Fe3Sb4O6F6 [R3m] | r2SCAN+U | absolute value of the spin moment μS at the Fe site (SOC included): 3.48 Bohr magnetons
Ag2ReF7 [C2/c] | r²SCAN | absolute value of the spin moment μS at the Re site (SOC included): 0.95 Bohr magnetons
RbAgPuSe3 [Cmcm] | r2SCAN+rVV10 | absolute value of the spin moment μS at the Pu site (SOC included): 4.07 Bohr magnetons
EuHfS3 [Pnma] | r²SCAN | absolute value of the spin moment μS at the Eu site (SOC included): 6.70 Bohr magnetons
Na3CmV2O8 [P21/c] | r²SCAN | abs(ms) on Cm (SOC): 6.18 Bohr magnetons
LiTl3Mn2Br9 [P-3m1] | r2SCAN+U+rVV10 | absolute value of the spin moment μS at the Mn site (SOC included): 4.29 Bohr magnetons | net spin magnetic moment including spin–orbit interaction: 9.02 μB per formula unit
Co2V3W(PO4)6 [P1] | r2SCAN+U | absolute value of the spin moment μS at the Co site (SOC included): 2.67 Bohr magnetons | absolute value of the spin moment μS at the V site (SOC included): 1.51 Bohr magnetons | absolute value of the spin moment μS at the W site (SOC included): 0.43 Bohr magnetons | net spin magnetic moment including spin–orbit interaction: 1.04 μB per formula unit
Ta3W(PO4)6 [R3] | r2SCAN+U | absolute value of the spin moment μS at the W site (SOC included): 1.49 Bohr magnetons | net spin magnetic moment including spin–orbit interaction: 2.96 μB per formula unit